At the r²SCAN level, an O atom (bonded to 2 In, 1 Ga and 1 Zn at 1.90 to 2.33 Å) in amorphous InGaZnO4 of low density (5.53 g/cm³) (defect-free, quenched sample 2) (remark: such values missed their lab check; a learned potential made the glass) shows a ¹⁷O quadrupole coupling C_Q (eQV_zz/h) of 2.77 MHz and an electric field gradient asymmetry parameter of 0.55.